Calculations on a Zn atom (neighbours O at 1.93, 1.99, 2.00 and 2.01 Å; nearest metal Ga at 3.03 Å) in amorphous In-Ga-Zn oxide (In:Ga:Zn = 1:2:1) (defect-free, quenched sample 1) with r2SCAN ΔSCF (remark: not checked against measurements; a learned potential made the glass) yield a Zn 2p XPS binding energy shift vs. the mean over Zn atoms in the defect-free film of 0.07 eV. Calculations on V_O in MgO (Fm-3m, #225) (most favourable atomic arrangement for each defect charge) with DFT (r2SCAN) (remark: not checked against measurements) yield an isotropic elastic dipole in charge state +2 with the Fermi level at the VBM (positive for lattice expansion) of 6.7 eV. Calculations on the reaction TiBr4(g) + Si2Cl6(g) + 5 H2(g) → TiSi2(s) + 4 HBr(g) + 6 HCl(g) with ωB97M(2) with measured sublimation enthalpies and rev-vdW-DF2's formation energy of the solid (remark: the same calculation in ωB97M-V missed its lab check) yield a reaction enthalpy ΔH at T = 298 K of 6.89 eV. With r2SCAN+rVV10, we obtain for thiophene adsorbed on Ru(0001), with a quarter layer of O in hcp hollows (2×2) (coverage 0.99 per nm², intact) (remark: partly dissociated, with a bond stretched by over 18%; a bond of the surface opens) a net Bader charge of the adsorbate of 0.40 e and a ΔWF on adsorption of -0.75 eV. With r2SCAN with HSE06 band edges, we obtain for W_Al in wurtzite AlN (P6_3mc, #186) (remark: such peaks were too low in GaN) a peak emission energy E_em for electron capture at charge +2 (if radiative) of 2.50 eV. With RPBE//rev-vdW-DF2, we obtain for the reaction 2 RuCl4(g) + 14 SiH3Cl(g) → Ru2Si3(s) + 11 SiCl2(g) + 21 H2(g) (remark: this method missed its lab check, putting depositions too far uphill) an E_elec(products) − E_elec(reactants) of 2.21 eV, a free energy of reaction, ΔG_r, at 200 °C and a partial pressure of 1 bar for each gas of -8.17 eV, a free energy of reaction, ΔG_r, at 300 °C and a partial pressure of 1 bar for each gas of -10.08 eV and a free energy of reaction, ΔG_r, at 400 °C and a partial pressure of 1 bar for each gas of -12.02 eV. Calculations on the gas-phase oxidative addition of CH3CH2I to PtCl2(CO) to form Pt(C2H5)Cl2I(CO) with transition-state theory with Eckart tunneling on r2SCAN-D4//ωB97X-D3(BJ) (remark: the same calculation in ωB97M-V missed its lab check on rates; may be far slower at low pressure; the pair may be trapped as a complex; backside and radical paths weren't searched) yield a log10 k at 100 °C (high-pressure limit, k in cm³ molecule⁻¹ s⁻¹) of -14.9, a log10 k at 200 °C (high-pressure limit, k in cm³ molecule⁻¹ s⁻¹) of -14.9, a log10 k at 300 °C (high-pressure limit, k in cm³ molecule⁻¹ s⁻¹) of -14.9 and a log10 k at 400 °C (high-pressure limit, k in cm³ molecule⁻¹ s⁻¹) of -14.8. With r2SCAN-D4//ωB97X-D3(BJ), we obtain for gaseous Re(OH)2 (name: dihydroxorhenium) (remark: not checked against measurements) a vertical detachment energy of the anion of 1.35 eV. Calculations on zinc blende ZnO with Mg on 33.3% of the cation sites (stress-free, one quasi-random Zn32Mg16O48 cell) with DFT (LDA) (remark: not checked against measurements) yield a unit-cell edge length a of 4.497 angstrom. Calculations on freestanding monolayer 2H-MoTe2 with N2 at the Te site with hybrid DFT (HSE06) (remark: a lower bound, as the guest's own compounds aren't counted; not checked against measurements) yield a neutral defect formation energy (Mo-rich, N from N2 gas) of 2.54 eV and a neutral defect formation energy (Te-rich, N from N2 gas) of 3.04 eV. Calculations on the HCl + Ti(OH)3(NH2) reaction yielding NH3 + TiCl(OH)3 in water (1 M in pure H2O, no dissociation, no explicit solvent waters) with ωB97M-V/SMD//B3LYP-D4 (remark: checked against only a few measurements) yield a free energy of reaction ΔG_r (T = 25 °C) of -49.4 kJ/mol and a reaction electronic energy of -42.6 kJ/mol. With r2SCAN+rVV10//rev-vdW-DF2, we obtain for SiF3I adsorbed on Si-terminated MnP-type RhSi(011) (axes b < a < c) (remark: the same calculation in rev-vdW-DF2 missed its lab check) a binding energy to the surface (negative if bound) of -0.51 eV and an energy of formation from HF(g), SiH4(g), HI(g) and H2(g) of -5.24 eV.